{"compound": "CH2OH* fragmentation step giving CH2* + OH* on an W(110) slab", "method": "optB88-vdW//rev-vdW-DF2", "remark": "the same calculation in rev-vdW-DF2 missed its lab check", "activation barrier from the adsorbed reactant [eV]": 0.20}
{"compound": "gas-phase reaction SiH3(NiPr2) → SiH(NiPr2) + H2", "method": "transition-state theory on PBE0-D3(BJ)", "remark": "not checked against measurements", "log10 of the high-pressure rate constant in s⁻¹ (200 °C)": -13.4, "log10 of the high-pressure rate constant in s⁻¹ (300 °C)": -8.8, "log10 of the high-pressure rate constant in s⁻¹ (400 °C)": -5.5}
{"compound": "Ge(110) surface with all other surface sites capped by H", "system": "reaction SiH3CH3(g) → SiH3* + CH3* (dissociative adsorption) at two bonded surface atoms (bare Ge and bare Ge), surface cell area 1.36 nm²", "method": "transition-state theory on HSE06-D3(BJ)//r2SCAN+rVV10 with a ωB97M-V cluster correction", "remark": "r2SCAN+rVV10 missed its lab check on barriers", "log10 of the rate of crossing the barrier in s⁻¹ (from the gas at 1 Torr, per free site, 300 °C)": -10.2, "log10 of the rate of crossing the barrier in s⁻¹ (from the gas at 1 Torr, per free site, 400 °C)": -8.5, "log10 of the rate of crossing the barrier in s⁻¹ (from the gas at 1 Torr, per free site, 500 °C)": -7.2, "log10 of the rate constant of crossing the barrier in s⁻¹ (from the adsorbed state, 300 °C)": -3.6, "log10 of the rate constant of crossing the barrier in s⁻¹ (from the adsorbed state, 400 °C)": -1.4, "log10 of the rate constant of crossing the barrier in s⁻¹ (from the adsorbed state, 500 °C)": 0.3}
{"compound": "loss of O⁻ from gaseous TaO2F⁻ to give TaOF", "method": "ωB97M-V//ωB97X-D3(BJ)", "remark": "not checked against measurements; spin-contaminated", "dissociation energy at 0 K [eV]": 7.89}
{"compound": "the reaction 2 MoO2Cl2(g) + 8 HCOOH(g) → Mo(s) + MoCl4(g) + 8 CO2(g) + 4 H2(g) + 4 H2O(g)", "method": "RPBE//rev-vdW-DF2", "remark": "this method missed its lab check, putting depositions too far uphill", "electronic reaction energy [eV]": -0.14, "reaction free energy with each gas at 1 bar (200 °C) [eV]": -4.84, "reaction free energy with each gas at 1 bar (300 °C) [eV]": -5.65, "reaction free energy with each gas at 1 bar (400 °C) [eV]": -6.48}
{"compound": "(101) surface of α-cristobalite SiO2 with a single-silanol density of 4.9 nm⁻²", "system": "surface Si atom (bonded to 3 O, and to C of the adsorbate; 1.4 Å below the adsorbate-free surface's top heavy atom) beside reacted CF2 (turned into CHF2O (with OH from the slab, on Si)), coverage 0.61 × 10¹⁴ cm⁻²", "method": "r2SCAN+rVV10", "remark": "other products may be lower", "shortest bond length Si-O [Å]": 1.61, "longest bond length Si-O [Å]": 1.62, "bond length Si-C (to the adsorbate) [Å]": 1.91}
{"compound": "a-In–Ga–Zn–O with cation ratio In:Ga:Zn = 1:2:1", "system": "O atom (bonded to 1 In, 1 Ga and 1 Zn; 3.82 Å from the defect) at interstitial H (charge +1; as a hydroxyl; nearest metals Zn at 2.4 Å, Zn at 2.5 Å, Zn at 2.7 Å, Ga at 3.1 Å and Ga at 3.1 Å)", "method": "HSE06 on r2SCAN geometries", "remark": "such values missed their lab check; a learned potential made the glass", "quadrupole coupling C_Q of ¹⁷O [MHz]": 4.82}
{"compound": "a-In–Ga–Zn–O with cation ratio In:Ga:Zn = 2:2:1", "system": "In atom (neighbours O at 2.10, 2.11, 2.13, 2.14 and 2.28 Å; nearest metal Zn at 3.10 Å; 3.76 Å from the defect) at interstitial H (charge +1; as a hydroxyl; nearest metals Ga at 2.3 Å, Ga at 2.5 Å, Ga at 2.6 Å, In at 2.7 Å and In at 3.5 Å)", "method": "LAK ΔSCF on r2SCAN geometries", "remark": "not checked against measurements; a learned potential made the glass; includes a lasting rearrangement of the glass; without the cell's charged background, about 0.2 eV higher per unit of positive charge", "core-level In 3d binding-energy shift (relative to its element's mean in the defect-free film) [eV]": 0.09}
{"compound": "bare Cu(111)", "system": "reaction PhCOOH → C7H5O2* + H* (by C-H scission; PhCOOH = benzoic acid), 0.88 nm² cell", "method": "RPBE//r2SCAN+rVV10", "remark": "r2SCAN+rVV10 missed its lab check on barriers", "activation barrier (from the adsorbed state) [eV]": 1.62, "transition-state energy (relative to the separated reactants) [eV]": 2.34}
{"compound": "aminated monoclinic-phase HfO2(001) whose surface holds 3.8 bridging NH2 and 3.8 bridging OH per nm²", "system": "etch step *Hf + *OH + HF(g) → *Hf-F + H2O(g) (HF turning OH into H2O), surface unit cell of 1.06 nm²", "method": "ωB97M-V//r2SCAN+rVV10", "remark": "not checked against measurements; the surface is metastable, as it has a lower form", "activation barrier (from the adsorbed state) [eV]": 0.13, "transition-state energy (relative to the separated reactants) [eV]": -0.25}
{"compound": "gaseous PCl2(SMe)", "system": "name: dichloro(methanethiolato)phosphine", "method": "ωB97M-V//ωB97X-D3(BJ)", "remark": "not checked against measurements", "vertical ionization energy [eV]": 9.68, "adiabatic ionization energy [eV]": 8.98, "adiabatic electron affinity [eV]": 1.10, "anion vertical detachment energy [eV]": 3.03}
{"compound": "EI fragmentation SnF4(NH3) + e⁻ → [NH3]⁺ + SnF4 + 2e⁻ (gas phase)", "method": "r2SCAN-D4//ωB97X-D3(BJ)", "remark": "not checked against measurements", "thermochemical threshold energy at 0 K [eV]": 11.16}